{"formula": "ordered Al0.5In0.5N", "sg": "P4/mmm", "xc": "HSE12", "calculated bandgap energy [eV]": 2.81, "measured": "Al0.5In0.5N (alloy, wurtzite, P63mc): optical gap = 2.56 eV (film, sputtered on sapphire, degenerate n-type 10^20-10^21 cm-3, Burstein-Moss shifted)"}
{"formula": "MgCaSrAsSb", "sg": "Cmc21", "case": "(110) surface, 8.7-Å-thick slab", "xc": "HSE06", "CBM depth below vacuum [eV]": 2.12}